Computed values

| formula | space group | system | method | remark | surface energy [J/m2] |
|---|---|---|---|---|---|
| LaNiC₂ | Amm2 | (010) facet, 9.1 Å thin film | DFT-r2SCAN | doubtful: it includes the strain energy of another functional's geometry | 1.7 |
| Ca₂NH | P-3m1 | (10-10) facet, 15.0 Å thin film | DFT (LDA) | doubtful: it includes the strain energy of another functional's geometry | 1.0 |
| VCr₃B₃C | Amm2 | (010) facet, 7.3 Å thin film | DFT-PBEsol | doubtful | 4.1 |
| YCu | Pm-3m | (110) facet, 12.1 Å thin film | DFT-PBEsol | - | 1.2 |